gas-phase dissociation nBuNH2⁺ → nPr⁺ (rearranged) + CH2NH2, parent molecule: butylamine
functional: ωB97M-V//ωB97X-D3(BJ)
remark: not checked against measurements
dissociation energy at 0 K: 1.95 eV

substitutional N on the O site in amorphous In-Ga-O (In:Ga = 1:2)
functional: r2SCAN
remark: a learned potential made the glass; not checked against measurements, and a related check on crystals missed
standard deviation among sites of the thermodynamic charge transition level (+1/-1): 0.19 eV
site-to-site standard deviation of the charge transition level ε(+1/-1) relative to the VBM: 0.20 eV

amorphous form of InGaZnO4, In atom (with a share of the trapped electrons; neighbours O at 2.18, 2.27, 2.35 and 2.41 Å; nearest metal Zn at 2.74 Å; 1.62 Å from the defect) at an O vacancy (charge 0; the missing O was bonded to 1 In and 3 Zn; nearest metals In at 1.6 Å, Zn at 1.8 Å, Zn at 2.2 Å, Zn at 2.6 Å and In at 3.2 Å)
functional: r2SCAN
remark: such values missed their lab check, which had only other elements; a learned potential made the glass
¹¹⁵In nuclear quadrupole coupling constant (C_Q): -107 MHz
EFG asymmetry parameter η: 0.74

a-In-Ga-Zn-O (In:Ga:Zn = 5:1:3) containing an H_i defect, mean across sites
functional: HISS
remark: a learned potential made the glass; not checked against measurements; leaves out levels buried in the valence band, so may be too shallow; some of its traps are shallow in r2SCAN, and may ionise in a larger cell
filled Kohn-Sham defect level relative to the conduction band minimum (charge -1, as a hydroxyl beside two trapped electrons): -0.95 eV

the gas-phase dissociative electron attachment e⁻ + ZrCl2I → ZrClI⁻ + Cl
functional: r2SCAN-D4//ωB97X-D3(BJ)
remark: not checked against measurements; a ground state's spin is unsure
thermodynamic threshold (T = 0 K): 3.84 eV

fully strained In0.5Al0.5As on (001) In0.5Ga0.5As, mean line of the regular As atoms inside the In0.5Al0.5As in a stack
functional: PBEsol on HSE06 geometries
remark: one small model of the interface; the alloy is an ordered stand-in
RMS deviation of per-atom initial-state As 3d shifts from their mean: 0.00 eV

rutile TiO2 with 1 Zn_Ti and 2 H_i per 8-f.u. cell, space group Cm, lowest-energy configuration sampled, fully relaxed at zero pressure, a ≤ b in the parent rutile frame
functional: r2SCAN+rVV10
remark: this method missed its lab check; undoped rutile TiO2 comes out much too soft
frequency of the a-polarised soft phonon: 214 cm-1
soft-mode frequency along the b axis: 223 cm-1
wavenumber of the soft transverse optical phonon polarised along c: 112 cm-1
fraction of the a-axis ionic permittivity due to the soft mode: 0.47
soft-mode share of the b-axis lattice permittivity: 0.37
c-axis soft-mode contribution normalized to the c-axis ionic dielectric constant: 0.31

a free-standing (100) film of 6 cation layers cut from θ (C2/m) Al2O3, indexed on a 11.8 × 2.9 × 5.6 Å cell, 2×1 cell, with 1 H2O taken up on each face per 33 Å² cell
functional: one-shot HSE06 on r2SCAN+rVV10 orbitals and geometries
remark: this method missed its lab check; sensitive to the arrangement of H; the k-mesh can miss a band edge
IP (bulk VBM, average of both sides): 6.62 eV

*AlHF2 → *AlF2 + *H on the Al/Rh-terminated RhAl(110) facet
functional: harmonic transition-state theory on r2SCAN+rVV10//rev-vdW-DF2
remark: the same calculation in rev-vdW-DF2 missed its lab check on barriers
200 °C forward rate constant, log10(k/s⁻¹): 13.0
300 °C forward rate constant, log10(k/s⁻¹): 13.0
400 °C forward rate constant, log10(k/s⁻¹): 13.1
log10 of the backward rate constant in site⁻¹ s⁻¹ at 300 °C and unit coverages: 13.0
log10 of the reactive sticking coefficient at 300 °C: 0.0

isolated neutral C–Ga atom pair, gallium projectile, carbon target at rest, energies in the laboratory system, classical scattering by the repulsive branch of the lowest state identified
functional: scalar-relativistic r2SCAN
remark: not checked against measurements
nuclear stopping cross-section S_n(E) at E = 680 eV: 359 eV Å²
nuclear stopping cross-section S_n(E) at E = 2041 eV: 590 eV Å²
nuclear stopping cross-section S_n(E) at E = 6805 eV: 932 eV Å²
nuclear stopping cross-section S_n(E) at E = 20415 eV: 1160 eV Å²

aqueous-phase [SbF3(OH)]−, seesaw geometry, singlet state
functional: ωB97M-V/SMD//B3LYP-D4 with no outer waters
E_HOMO: -9.734 eV
ε_LUMO (orbital may be diffuse): 1.096 eV
continuum solvation free energy ΔG_solv: -265.4 kJ/mol
electric dipole moment with respect to the center of mass: 5.60 D

quartz (silicon(IV) oxide) (P3221, no. 154), F_{O}-V_{Si} associate, charge -2, spin 1/2, about C1 symmetry, nucleus: Si with 4 O at 1.60 to 1.65 Å, 1.6 Å from the atom with the most spin
functional: HSE06
remark: HSE06, which gave the structure, may spread the hole too far; the isotropic part lacks core polarization
A_iso(²⁹Si): 34.1 MHz
²⁹Si anisotropic hyperfine parameter b (with A∥ = a + 2b): -1.69 MHz